Computed values

PBEsol predicts that CuInSnO4 [Imma] has a net moment of 0.00 μB/atom. PBEsol gives the (110) face of tetrataenite (NiFe) (film 8.7 angstroms in thickness) a net moment of 1.69 μB/atom. PBE gives Co3Ge2 [P-6m2] a net moment of 0.39 μB/atom. r²SCAN gives the Fe3CoB2 (110) surface [Fmm2, orthorhombic] (film 3.6 angstroms in thickness) a net moment of 1.54 μB/atom. PBE gives Fe2O3 [R-3c, rhombohedral] a net moment of 0.40 μB/atom. In experiments on it, the saturation moment per atom is 0.002 μB (α (hematite), in a saturating field, along perpendicular to [111], weak ferromagnetic moment of canted antiferromagnet). PBEsol predicts that the CsCl-type FeAl (110) surface (film 8.0 angstroms in thickness) has a net moment of 0.70 μB/atom. PBE gives the CoAg (11-20) surface [P-6m2, hexagonal] (film 8.1 angstroms in thickness) a net moment of 0.85 μB/atom. LDA gives the FeCoNi2 (110) surface [P4mm, tetragonal] (film 6.9 angstroms in thickness) a net moment of 1.39 μB/atom. PBEsol gives the Fe2CoPd (110) surface [P4/mmm, tetragonal] (film 3.8 angstroms in thickness) a net moment of 1.99 μB/atom. PBE predicts that the (11-20) surface of CoCu [P-6m2] (7.4 Å film) has a net moment of 0.84 μB/atom. r²SCAN gives Fe2TaVO8 [Amm2, orthorhombic] a net moment of 0.83 μB/atom. PBEsol gives a (0001)-cut slab of Co (about 10 Å thick, with palladium in place of the outermost cobalt) a net moment of 1.09 μB/atom.